When C diffusion along the (11-24)[1-100] symmetric tilt grain boundary in hcp Ru is calculated with DFT-PBEsol (remark: the same calculation in r2SCAN missed its lab check), the segregation energy relative to the most stable site in bulk Ru (negative = favourable) is -1.47 eV.